Computed values

Crystal, Space group, Functional, Cohesive energy (E_coh) [eV/atom], Mass per unit volume [g cm⁻³], Total magnetic moment [μB per formula unit]
SrEuCmNbO₆, "P1̄, no. 2", r²SCAN, 6.38, 7.74, 7